Simulation summary

hydroxylated α-cristobalite SiO$_2$(101) (single silanols, 4.9 OH/nm²), band of the antisymmetric C-H stretch of CH3 bonded to N (the higher in wavenumber of 2 such; 5 modes per cell) at the reacting site after the step Hf-O-H* + Hf(NMe2)4 → Hf-O-Hf(NMe2)3* + HNMe2 (earlier: HfCl4 binds at O-H and loses Cl as HCl, then H2O replaces the grafted group's Cl with OH, releasing HCl (three times)), 1.6 nm² cell | rev-vdW-DF2 (remark: the product may have lower forms) | mean length of the stretching bonds: 1.103 Å